Simulation summary

Compound; Space group; System; Functional; Result
CdZnTe2; I-42d; (110) surface, 8.9 Å film; HSE06@PBE; theoretical electronic band gap 2.37 eV
InGaO3; R3c; -; DFT-PBEsol; "ρ_calc 7.002 g/cm³; average distance from each atom to its closest neighbor 1.978 Å; unit cell dimension a 5.262 Å; c 13.80 Å; average distance between In and its 6 nearest neighbours 2.182 Å"